Simulation summary

1. alpha-phase Al2O3 with a clean exposed (0001) plane, ordered monolayer of the thiol C7H8S (R-SH → RS* + H*, R = benzyl, H* on a surface anion), surface density 5.11 molecules per nm², 2 in each cell: rev-vdW-DF2 (remark: this kind of calculation missed its lab check) monolayer thickness (from the uncoated surface's top atom to the molecules', not counting H) 7.8 Å
2. M-phase (P21/c) Hf0.5Zr0.5O2 (001) film with 2 layers of metal ions and vacuum on both sides, hafnium and zirconium occupying alternate planes, 2 H2O added to each face of the 27 Å² cell: LDA on r2SCAN+rVV10 geometries (remark: the same calculation in r2SCAN+rVV10 missed its lab check; the bare film is only metastable) energy change from the bare film (per H2O taken up, negative if favorable) -2.050 eV
3. isolated Zr adatom at the A-type step (square microfacet) of Cu(111): r2SCAN+rVV10 (remark: the adatom is metastable, as it's lower once it enters or rearranges the surface) energy at the step's foot relative to the terrace -1.069 eV
4. nitrogen-substituted ZrO2 in the antipolar orthorhombic Pbca structure (3.12% of anion sites substituted, compensating vacancies on 1.56% of oxygen sites), coherent with the polar phase's (111) plane at 0% biaxial strain, in its own energetically preferred orientation, Zr32O61N2 simulation cell: r2SCAN+rVV10 (remark: not checked against measurements) energy relative to the polar Pca21 film -10.4 meV per formula unit
5. V_O near the Al2O3/Si(001) interface, 1.0 Å into the amorphous Al2O3 from interface 2, the lower (001) face of Si against Al2O3, at a site bonded to 2 Al + 1 Si, Fermi level at the VBM of Si, against O2 molecules: HSE06 (remark: one site in one model; not checked against measurements) formation energy (charge +1) 5.26 eV
6. amorphous mixed oxide of indium, gallium and zinc in the atomic proportions 1:4:1, O atom (neighbours Ga at 1.85 Å (which has 4 O), Ga at 1.91 Å (4 O), Ga at 2.05 Å (4 O); 2.38 Å from the defect) at an O vacancy holding two H (charge 0; as two H on metals; the missing O was bonded to 3 Ga and 1 Zn; nearest metals Ga at 1.7 Å, Ga at 2.0 Å, Ga at 2.4 Å, Zn at 2.7 Å and Ga at 3.5 Å): r2SCAN ΔSCF (remark: not checked against measurements; a learned potential made the glass) core-level O 1s binding-energy shift (relative to its element's mean in the defect-free film) 0.56 eV
7. the aqueous cleavage of the W-O bond of WO2(OH)-OWO2OH (a cluster model of WO3) by acetic acid, 3 further explicit waters, etchant at 1 mol/L, an alternative to the lowest path found, a path on which the metal first binds the new group: ωB97M-V/SMD//B3LYP-D4 (remark: this method missed its lab check; the metal has fewer neighbors than in many solids, so may react far more easily than its film; the metal may hold too few waters; ωB97M-V's barriers on metals are below measured ones; forms with a further bridge, which can be much lower, were left out) Gibbs energy barrier at 25 °C (largest rise from the reactants or any minimum reached first) 46.2 kJ/mol
8. AlP (F-43m) with Se on 6.25% of the P sites (1.5×10²¹ cm⁻³), periodic array of neutral dopants, at the undoped r2SCAN lattice, no spin-orbit coupling: TASK on r2SCAN geometries (remark: not checked against measurements) shift on doping of the lowest level into which the conduction band edge splits -0.375 eV, spectral weight of the lowest level into which the conduction band edge splits 33 %, shift on doping of the second-lowest level into which the conduction band edge splits -0.006 eV, spectral weight of the second-lowest level into which the conduction band edge splits 66 %
9. wurtzite zinc oxide, Na-on-Zn substitution next to a Cu-on-Zn substitution, charge -1, spin 1/2, about Cs symmetry, nucleus: O with 3 Zn at 1.96 to 1.98 Å and 1 Cu at 1.99 Å, 1.99 Å from the atom with the most spin: r2SCAN on HSE06 geometries quadrupole coupling eQVzz/h of ¹⁷O -0.85 MHz, net spin on the atom (in its Voronoi cell) 0.035 electrons
10. amorphous Ga-Zn-O with Ga:Zn = 1:1, O atom (bonded to 3 Ga and 1 Zn; 3.53 Å from the defect) at an O vacancy (charge +2; the missing O was bonded to 1 Ga and 3 Zn; nearest metals Ga at 2.1 Å, Zn at 2.2 Å, Zn at 2.3 Å, Zn at 2.4 Å and Zn at 3.7 Å): HSE06 on r2SCAN geometries (remark: such values missed their lab check; a learned potential made the glass; the sign means little, as η is near 1) quadrupole coupling C_Q of ¹⁷O 2.49 MHz
11. (101) surface of α-cristobalite SiO2 with 4.9 Q³ silanols/nm², band of the O-H stretch of weakly hydrogen-bonded OH bonded to Si (one mode per cell) at the reacting site after the step O-H* + SiH2I2 → O-SiH2I* + HI, in-plane cell area of 1.6 nm²: PBEsol (remark: the product may have lower forms) mean length of the stretching bonds 0.982 Å
12. amorphous Ga-Zn oxide (Ga:Zn = 1:2), Ga atom (bonded to 4 O at 1.83 to 1.88 Å) (the higher in coupling of 2 such), defect-free, quenched sample 6: r2SCAN with semicore states (remark: such values missed their lab check; a learned potential made the glass; the sign means little, as η is near 1) quadrupole coupling C_Q of ⁷¹Ga 13.3 MHz
13. the reaction Co(acac)3(g) + 2 SiH3CH3(g) → CoSi2(s) + 11/5 CH2CCCCH2(g) + 6 CO(g) + 121/10 H2(g), acac: acetylacetonate: rev-vdW-DF2 (remark: this method missed its lab check, putting depositions too far uphill) electronic reaction energy 18.39 eV, reaction free energy with each gas at 1 bar (200 °C) 4.17 eV, reaction free energy with each gas at 1 bar (300 °C) 1.76 eV, reaction free energy with each gas at 1 bar (400 °C) -0.67 eV
14. fluorinated bixbyite In2O3(111), with 10.1 F per nm², recoil ejection of O from the surface, kick along the outward normal to the O atom, which has 4 O-In bonds to the surface and lies 2.36 Å below the highest atom, 1.78 nm² cell at 0 K, one trajectory after a recoil of 8.522 eV: r2SCAN molecular dynamics gain in potential energy (at 66.39 fs) 6.98 eV, gain in potential energy (at 84.39 fs) 7.07 eV
15. 4H-SiC in P63mc, Si on C's site next to interstitial H, on the quasi-cubic site of C, net spin 1 μB at charge 0 and 0 μB at charge -1, in a metastable form at charge 0: HISS (remark: one charge is never the lowest (negative U); such values missed their lab check) emission width at 0 K (electron capture at charge 0) 0.42 eV, emission width at 0 K (hole capture at charge -1) 0.37 eV
16. reaction SiH4* + Cl* → SiH3* + HCl* on Si-terminated IrSi(011) (axes b < a < c) precovered with 8.9 Cl per nm², in-plane cell area 1.57 nm²: RPBE//rev-vdW-DF2 (remark: DFT didn't follow the whole path) reverse activation barrier from the separately adsorbed products 2.10 eV, energy of the transition state less that on the clean surface, both relative to the gas 1.51 eV
17. atomic carbon on the silicon-terminated (112) face of tetragonal WSi2 precovered with oxygen at 12.1 atoms/nm², in-plane cell area 1.24 nm²: r2SCAN+rVV10//rev-vdW-DF2 (remark: the same calculation in rev-vdW-DF2 missed its lab check on clean surfaces; the surface itself rearranges; the layer rearranges into a higher form than its reference, and a lower one may exist; may include a further rebuilding of the surface) formation energy (against CH4(g) and H2(g)) 2.46 eV, change in adsorption energy from the clean surface (positive if weaker) 0.10 eV
18. magnesium oxide (MgO) in Fm-3m, Ti-on-Mg substitution next to a Na-on-Mg substitution, charge 0, spin 1/2, about Cs symmetry, nucleus: O with 4 Mg at 2.02 to 2.15 Å, 1 Ti at 2.05 Å and 1 Na at 2.23 Å, 2.05 Å from the atom with the most spin: r2SCAN on HSE06 geometries (remark: in a test radical the isotropic part was over 25% off the all-electron value) isotropic ¹⁷O hyperfine coupling a -1.78 MHz, axial ¹⁷O hyperfine coupling b (A∥ = a + 2b) -4.15 MHz
19. hydroxyl-covered monoclinic ZrO2(-111) with a bridging OH density of 4.5 × 10¹⁴ cm⁻², C atom (bonded to 3 H and Pt; one of 3 alike) of intact adsorbed Pt(MeCp)Me3, areal coverage of 0.75 per square nanometer: PBEsol ΔSCF on r2SCAN+rVV10 geometries (remark: its lab check passed, but had no case like this) core-level C 1s binding energy (from the vacuum level of the adsorbate-free surface, calibrated to one measured line) 288.76 eV
20. beta-silicon nitride in P6_3/m, interstitial H atom next to a N vacancy defect, on N bonded to 3 Si at 1.74 Å on average, magnetization 0 μB per cell at charge -2 and 1 μB per cell at charge -3: HSE06 (remark: such barriers missed their lab check, and real ones can be far lower) classical capture barrier from the configuration-coordinate curves (electron capture at charge -2) 0.21 eV, Marcus capture barrier (electron capture at charge -2) 0.21 eV
21. aqueous cleavage of the B-O bond of B(OH)2-OPO(OH)2 (a cluster model of borophosphosilicate glass) by H3PO4, plus 3 explicit H2O, etchant conc. 1 M, proceeding associatively: ωB97M-V/SMD//B3LYP-D4 (remark: this method missed its lab check; a lower path may exist) Gibbs energy barrier at 25 °C (largest rise from the reactants or any minimum reached first) 19.7 kJ/mol, log10 of the Eyring rate per bond in s⁻¹ (25 °C, 1 mol/L of etchant) 9.3
22. ferroelectric orthorhombic hafnium oxide, interstitial H atom next to a C-on-O substitution, charge 0, spin 1/2, on the O site with 3 Hf at a mean 2.10 Å, about C1 symmetry, nucleus: O with 4 Hf at 2.14 to 2.28 Å and 1 H at 2.34 Å, 2.73 Å from the atom with the most spin: PBEsol on HSE06 geometries (remark: this charge is never the stable one; the electron may be partly the host's own) isotropic ¹⁷O hyperfine coupling a -6.43 MHz, axial ¹⁷O hyperfine coupling b (A∥ = a + 2b) -3.77 MHz, quadrupole coupling eQVzz/h of ¹⁷O -1.36 MHz, net spin on the atom (in its Voronoi cell) 0.023 electrons
23. clean iridium (111) surface, ordered monolayer of the carboxylic acid C7H5F9O2 (R-COOH → RCOO* + ½ H2, R = 1H,1H,2H,2H-perfluorohexyl), surface density 2.62 molecules per nm², 1 in each cell: optB88-vdW on rev-vdW-DF2 geometries (remark: this kind of calculation missed its lab check; such changes were mostly too negative; noisy by about 0.05 eV) change in work function on coating -1.18 eV
24. interstitial O near the interface of amorphous HfO2 on monolayer WS2, 0.1 Å into the monolayer WS2 from interface 1, bonded to 1 S at charge 0, bonded to 1 H + 1 Hf at charge -2: HISS (remark: one site in one model; a metastable level in HSE06; the defect moves or rebonds away from this site; its depth differs with its charge; the same calculation in HSE06 missed its lab check) transition level above valence band of monolayer WS2 (-1/-2) 0.17 eV
25. Si3H8(ads) → SiH3SiH2SiH2(ads) + H(ads) on TiSi2(111) (C54 phase, Si termination, Br precoverage 8.8 nm⁻²), in-plane cell area 1.36 nm²: harmonic transition-state theory on optB88-vdW//rev-vdW-DF2 (remark: the same calculation in rev-vdW-DF2 missed its lab check on clean surfaces' barriers; the surface itself rearranges; the layer rearranges into a lower form than its reference; it may split as it lands; the layer has a lower arrangement that the search missed; counts from the reactant's rearranged layer; the top may be too high, as its layer is in a higher form than the reactant's; the search may have missed a lower arrangement of the layer; may include a further rebuilding of the surface; the layer is metastable) log10 of the forward rate constant in s⁻¹ (200 °C) -12.3, log10 of the forward rate constant in s⁻¹ (300 °C) -8.1, log10 of the forward rate constant in s⁻¹ (400 °C) -5.1
26. Y/1H-MoSe2 free-standing monolayer with a four-Se vacancy cluster made of two adjacent empty columns (one Y atom): r2SCAN+rVV10 (remark: not checked against measurements; the highest hop lies on one face, not in the crossing; leaving the opening costs more) barrier to pass through the sheet from its deepest site 0.96 eV
27. Ni(tmeda)(C2H5)Cl adsorbed on Al-terminated Ni2Al3(10-11), tmeda: tetramethylethylenediamine: RPBE//rev-vdW-DF2 (remark: the same calculation in rev-vdW-DF2 missed its lab check; a bond is so stretched that an adsorbate may be little more than its pieces; a pose with a barely broken bond is lower; some starts fell apart, so it may be short-lived) formation energy (against Ni(s), CH4(g), NH3(g), HCl(g) and H2(g)) 7.21 eV
28. Li_i in amorphous NbN, initial guess: largest voids, structure relaxed, mean across sites: PBEsol on r2SCAN geometries (remark: not checked against measurements; a learned potential made the glass) solution energy (against bulk Li) -0.75 eV
29. diamond-cubic germanium, substitutional S atom, minimum-energy configuration at every charge state: DD-r2SCAN isotropic principal value of the elastic dipole (positive if it expands the crystal) (charge +2, Fermi level at the valence band top) 2.1 eV
30. rutile germanium dioxide in P4_2/mnm, Mo-on-Ge substitution, charge 0, spin 1, about D2h symmetry, nucleus: Mo with 6 O at 1.97 to 1.99 Å, part of the defect and with the most spin: HSE06 net spin on the atom (in its Voronoi cell) 1.569 electrons, net s spin on the atom (in its PAW sphere) 0.008 electrons, net p spin on the atom (in its PAW sphere) -0.001 electrons, net d spin on the atom (in its PAW sphere) 1.469 electrons, net f spin on the atom (in its PAW sphere) 0.002 electrons
31. interstitial F in amorphous In-Ga-Zn oxide (In:Ga:Zn = 1:2:1), at a site where it rests at charge -1 as a fluoride ion, with F bonded to Zn at 1.97 Å, Ga at 1.99 Å, Zn at 2.10 Å, Fermi level at the conduction band minimum, against ½F2: HISS (remark: a learned potential made the glass; not checked against measurements; one site in one model) formation energy (charge -1) -3.91 eV
32. polar orthorhombic (Pca21) ZrO2 with Ge on 6.25% of the cation sites and Ti on 6.25% of the cation sites, zero external stress, random alloy modelled by one Zr28Ge2Ti2O64 SQS: PBEsol (remark: not checked against measurements; uncertain, as one strain is very soft) Hill bulk modulus 150 GPa, Hill shear modulus 80 GPa